Crystal & Space group & Case & Theory & Remark & Energy of substitution [eV] \\
\hline
ordered Ga1.5Al0.5Se0.5Te2.5 & Cm & Se-site N, 1-in-5 replacement & r2SCAN+rVV10 & doubtful: it includes the strain energy of another functional's geometry & 2.74 \\
AlB2-type HfB2 & P6/mmm & Mn substituting for Hf, 1 in 8 & LDA & doubtful: it includes the strain energy of another functional's geometry & 3.84 \\
In2Al5As7 & Cm & Al-site Sn (site 2 of 5), 1-in-15 replacement & r2SCAN & doubtful & 1.99 \\
W & - & substitutional Cd impurity, 1-in-32 replacement & PBEsol & - & 2.06 \\
ordered Sn0.4Ge0.2Si0.4 & P1 & Sn-site Ga (site 2 of 4), 1-in-12 replacement & LDA & doubtful: it includes the strain energy of another functional's geometry & -0.07 \\
Pb3Sn3SSe5 & P3m1 & Sn-site Bi (site 2 of 3), 1-in-12 replacement & PET-OMat-S (machine-learned potential) & - & 0.39 \\
YPd4Zn8 & C2/m & Zn-site Al (12-fold site), 1-in-16 replacement & PBEsol & - & -0.57 \\
Rh3GeBi2 & Cm & Bi-site Pb, 1-in-12 replacement & r2SCAN+SOC & doubtful: it includes the strain energy of another functional's geometry & 0.03 \\
CsCrP2S7 & C2 & As substituting for S (site 1 of 4), 1 in 28 & SOGGA & doubtful: it includes the strain energy of another functional's geometry & 1.77 \\
chalcopyrite CuBSe2 & I-42d & Cu-site Hf, 1-in-8 replacement & r2SCAN & - & 2.74 \\
Ti5Sn3 & P63/mcm & Cd substituting for Sn, 1 in 12 & HSE06 & doubtful: it includes the strain energy of another functional's geometry & 1.56 \\
Hf2NiSi3 & Fmmm & Si-site Sn (site 1 of 2), 1-in-18 replacement & r2SCAN+SOC & doubtful: it includes the strain energy of another functional's geometry & 2.28 \\
In4P3Sb & Pmm2 & Si substituting for In (next to 2 P and 2 Sb), 1 in 16 & SevenNet-l3i5 (machine-learned potential) & - & 0.46 \\
stannite-type Cu2HgSnTe4 & - & Te-site Cl, 1-in-16 replacement & r2SCAN & - & -0.27 \\
PdAuAgCu & P4mm & Hg substituting for Au, 1 in 8 & PET-OMat-S (machine-learned potential) & - & 0.38 \\
LaNiSb & P63/mmc & Sb-site Bi, 1-in-8 replacement & LDA & doubtful: it includes the strain energy of another functional's geometry & 0.73 \\
mitrofanovite Pt3Te4 & R-3m & Te-site Se (site 1 of 2), 1-in-16 replacement & r2SCAN+D3(BJ)-ATM & - & 0.10 \\
ordered Sn1.5Si2.5GeC3 & P1 & Si-site Pb (site 5 of 5), 1-in-10 replacement & PBEsol & doubtful: the cells may differ in a second way, such as a distortion that only some of them made, so their differences needn't come from the stated change & 1.44 \\
stannite-type Cu2CdSnTe4 & - & Cd-site As, 1-in-4 replacement & r2SCAN+SOC & doubtful: it includes the strain energy of another functional's geometry & 2.27 \\
Se & Pm-3m & substitutional P impurity, 1-in-32 replacement & PBEsol & doubtful & 0.34 \\
SrLa3Ti4O12 & Pmm2 & Cl substituting for O (site 2 of 6), 1 in 24 & mBEEF & doubtful: it includes the strain energy of another functional's geometry & 5.30 \\
Mn2Al & I4/mmm & Mn-site Mg, 1-in-18 replacement & PBEsol & - & 2.49 \\
NiSi2 & Fm-3m & Ru substituting for Si, 1 in 16 & SCAN & doubtful: it includes the strain energy of another functional's geometry & 0.44 \\
Zr2Ti3VC6 & P4/mmm & Zr-site Hf, 1-in-8 replacement & PBEsol & - & -0.30 \\